Calculated properties

formula & space group & system & theory & maximum power factor per unit relaxation time (PF/τ) at 300 K [×10¹⁰ W/(m K² s)] & maximum power factor per unit relaxation time (PF/τ) at 600 K [×10¹⁰ W/(m K² s)] & maximum power factor per unit relaxation time (PF/τ) at 900 K [×10¹⁰ W/(m K² s)] \\
\hline
thallium tetrafluoroaluminate & I4/mcm & p-type conduction & HSE06 + spin-orbit coupling & 28 & 49 & 57 \\